{"formula": "Ag2 Al1 Te4 Zn1", "sg": "Ama2, orthorhombic", "xc": "HSE", "theoretical band gap Eg [eV]": 0.0}